Simulation summary

| formula | system | theory | remark | result |
|---|---|---|---|---|
| low-density non-crystalline InGaZnO₄ (mass density 4.75 g/cm³) | Zn atom (bonded to 4 O; 2.64 Å from the defect) at interstitial H (charge -1; as a hydroxyl; nearest metals Zn at 2.5 Å, In at 2.6 Å, Zn at 2.6 Å, In at 3.0 Å and Zn at 3.0 Å) | r2SCAN | such values missed their lab check; a learned potential made the glass; it may ionize in a larger cell; metals trap two of the electrons, and in HSE06 such forms are almost never as stable as charge +1 | quadrupole coupling C_Q of ⁶⁷Zn 25.7 MHz; field-gradient asymmetry η 0.19 |
| isolated F⁰–Te⁰ atom pair | lowest-energy state found, μ > 0 for Te(δ+) polarity | scalar-relativistic r²SCAN | - | dipole moment (0.2 Å apart) 4.14 D; dipole moment (0.25 Å apart) 3.75 D; dipole moment (0.3 Å apart) 2.36 D; dipole moment (0.35 Å apart) 0.75 D; dipole moment (0.4 Å apart) 0.57 D; dipole moment (0.45 Å apart) 1.21 D |
| Ru(0001) (clean surface) | N atom (in C6H18N3Sn; bonded to 2 C and Sn, and to Ru of the surface; one of 2 alike) of reacted Sn(NMe2)4 (split into C6H18N3Sn (on Ru) and C2H6N (on Ru)), adsorption density 0.99 nm⁻² | PBEsol ΔSCF on r²SCAN+rVV10 geometries | not checked against measurements; other products may be lower | core-level N 1s binding-energy shift (relative to N bonded to 2 C and Sn in gaseous Sn(NMe2)4, after adding the adsorbate-free surface's work function) 0.19 eV |
| amorphous SiO₂ film surface with an areal OH density of 4.1/nm² | reaction O-H* + Si(OH)(OtBu)3 → O-Si(OtBu)3* + H2O (Si(OH)(OtBu)3 = tris(tert-butoxy)(hydroxy)silane), 1.45 nm² surface unit cell, gas-phase pressure of 10 Pa | transition-state theory on optB88-vdW//r²SCAN+rVV10 | r2SCAN+rVV10 missed its lab check on sticking probabilities; one patch of a glass that a learned potential made; the slab has a lower form; with estimated vibrations | log10 of the net rate per site in s⁻¹, ignoring competing reactions (150 °C) -7.5; log10 of the net rate per site in s⁻¹, ignoring competing reactions (250 °C) -3.7; log10 of the net rate per site in s⁻¹, ignoring competing reactions (350 °C) -2.4; log10 of the net rate per site in s⁻¹, ignoring competing reactions (450 °C) -2.5 |